- cubic calcium gallium oxide (Ca3GaO) (space group No. 221): AM05 calculated energy band gap 0.00 eV
- tetragonal Hf2CrRh intermetallic (space group No. 123): PBEsol magnetic moment per atom 0.21 Bohr magnetons per atom
- rhombohedral LiInSeTe (space group No. 160): PBEsol (remark: without LO-TO splitting) highest phonon wavenumber at q = 0 (without LO–TO splitting) 349 cm^-1
- tetragonal sodium strontium tin sulfide (Na2SrSnS4) (space group No. 121): HSE06 calculated energy band gap 3.19 eV; vs experimental value: Na2SrSnS4 (trigonal, R3c): band gap 3.12 eV